{"compound": "gaseous PbH4", "system": "name: lead tetrahydride", "method": "ωB97X-D3(BJ)", "stockholder (Hirshfeld) charge on Pb [e]": 0.30, "per-atom H Hirshfeld charge [e]": -0.08}
{"compound": "dissociation of BOC(CH₃)(CHC(CH₃)(O))* into acac* and B* on Rh(211)", "system": "acac: acetylacetonate", "method": "harmonic transition-state theory on rev-vdW-DF2", "remark": "this method missed its lab check on barriers", "log10 of the forward rate constant in s⁻¹ at 200 °C": 0.6, "log10 of the forward rate constant in s⁻¹ at 300 °C": 2.8, "log10 of the forward rate constant in s⁻¹ at 400 °C": 4.4, "log10 of the reverse rate coefficient in s⁻¹ per surface site at 300 °C, for unit coverages of the reacting species": 5.6}
{"compound": "amorphous In-Ga-Zn-O (In:Ga:Zn = 2:2:1)", "system": "O atom (bonded to 2 In and 1 Ga at 1.94 to 2.14 Å), pristine, quenched model 4", "method": "r²SCAN with semicore states", "remark": "such values missed their lab check; a learned potential made the glass", "oxygen-17 quadrupolar coupling C_Q [MHz]": 4.81}
{"compound": "otherwise H-covered Si(001)-2×1", "system": "reaction AlCl3(g) → AlCl2* + Cl* (dissociative adsorption) at the two atoms of one dimer (bare Si and bare Si), 2.36 nm² cell", "method": "RPBE//r²SCAN+rVV10", "remark": "r2SCAN+rVV10 missed its lab check on barriers; the saddle may be that of another motion", "activation energy Ea measured from the adsorbed state [eV]": 0.07, "saddle-point energy relative to the reactant asymptote [eV]": -1.39, "backward energy barrier [eV]": -0.01}
{"compound": "organosilicate glass (SiCOH) with CH3/Si = 2/3 (Si₂₇C₁₈O₄₅H₅₄ model)", "system": "one H2O molecule, guest at the transition state in a single cell's bottleneck, centred 2.19 Å from the closest atom of the undisturbed network, shortest nonbonded contact H···H = 2.23 Å", "method": "r²SCAN+rVV10", "remark": "the glass is a bond-switching model; a lower path may be missing; the top is approximate, as no saddle converged", "harmonic vibrational frequency of the guest's 7th highest mode with the glass atoms frozen [1/cm]": 80}
{"compound": "Co/Si-terminated CoSi(100) with adsorbed SiF₃N(CH₃)₂", "method": "rev-vdW-DF2", "shortest N–Co bond length between adsorbate and surface [angstrom]": 2.17, "d_C–N of the adsorbed species [angstrom]": 1.50, "d_N–Si of the adsorbed species [angstrom]": 1.75, "max. Si-F bond length (adsorbate) [angstrom]": 1.59}
{"compound": "reaction Ni(PF₃)₄(gas) + 1/2 Si₂H₆(gas) ⟶ NiSi(solid) + 4 PF₃(gas) + 3/2 H₂(gas)", "method": "r²SCAN+rVV10//rev-vdW-DF2", "remark": "this method missed its lab check, putting depositions too far uphill", "ΔEel for the reaction [eV]": 1.44, "Gibbs reaction energy at 200 °C, all gases at 1 bar each [eV]": -1.57, "Gibbs reaction energy at 300 °C, all gases at 1 bar each [eV]": -2.12, "Gibbs reaction energy at 400 °C, all gases at 1 bar each [eV]": -2.67}
{"compound": "cubic Ta", "space_group": "#229", "system": "[111] tensile test at a constant confining pressure of 8 GPa, other stresses relaxed, stress and strain measured from the hydrostatically compressed state", "method": "RPBE", "true tensile stress at 1% strain [GPa]": 2.18, "true tensile stress at 2.5% strain [GPa]": 5.27, "true tensile stress at 5% strain [GPa]": 9.76, "true tensile stress at 7.5% strain [GPa]": 12.6, "true tensile stress at 8.8% strain [GPa]": 13.0, "true tensile stress at 10% strain [GPa]": 13.3}